1. TaLaSr2O6(100) surface (P2_1/c, #14): DFT-r2SCAN adsorption energy of whole H2 in r2SCAN -0.12 eV
2. Ac2TeSe2 (I-42d, #122): DFT-r2SCAN net magnetic moment 0.0 μB per atom
3. Zr5Sc2GeSe14 (P-1, #2): DFT-r2SCAN formation energy -1.5 eV per atom
4. V3Pb4KO12(0001) surface (P-3, #147): DFT-r2SCAN surface energy 0.3 J/m²
5. Ir2LuGe2 (P4/nmm, #129): DFT-r2SCAN net magnetic moment 0.0 μB per atom
6. MoNb3Te6OF23 (P1, #1): DFT-HSE06 calculated least direct gap 2.52 eV
7. Pt9Sc8Ca2 (R-3m, #166): DFT-r2SCAN shear modulus 41 GPa, Young's modulus 109 GPa
8. BeGeSb2(112) surface (I-42d, #122): r2SCAN+rVV10 (remark: may be polar) surface energy 0.9 J/m²
9. NiLu2Sb2 (P-4m2, #115): DFT-r2SCAN formation energy -1.0 eV per atom
10. Au2SiS3 (C222, #21): r2SCAN+rVV10 formation energy -0.3 eV per atom
11. BeNaSb (P6_3/mmc, #194): DFT-HSE06 calculated band gap 1.5 eV
12. BiFeCl4 (C2/m): DFT-r2SCAN bulk modulus 12 GPa
13. Ag9Ba10Te15 (Cm, #8): DFT-r2SCAN net magnetic moment 0.0 μB per atom
14. Y13BaK12SbS25 (P1, #1): DFT-r2SCAN net magnetic moment 0.0 μB per atom
15. B2AsP(10-12) surface (P3m1, #156): DFT-r2SCAN (remark: may be polar) surface energy 1.9 J/m²
16. LiF: DFT-r2SCAN formation energy -3.2 eV per atom [expt.: formation enthalpy -146.3 kcal/mol (rock-salt)]